Calculated properties

At the r2SCAN level, Co$_2$Ni$_5$Ir (Immm, no. 71) shows an electric field gradient V$_{zz}$ at Ir of 10.4 ×10²¹ V/m² and a η$_Q$(Ir) of 0.99. At the r2SCAN + SOC level, MgFe$_2$RuC (P4/mmm, no. 123) shows a m$_{orb}$(Fe) for M ∥ [1 $\bar{1}$ 0] of 0.050 μ_B. At the r2SCAN level, the 193Ir Mössbauer spectrum of Li3Ir2H9 (P63/mmc) shows a QS(Ir) of -3.38 mm/s, an electric field gradient V$_{zz}$ at Ir of -21.9 ×10²¹ V/m² and a η$_Q$(Ir) of 0.00. According to r2SCAN, Na$_4$TlCe$_3$S$_8$ (R$\bar{3}$m, no. 166) has a per-atom electron population of the occupied Ce(4f) states of 1.1 and a band center ε_4f − E$_F$ of occupied Ce states of -0.58 eV.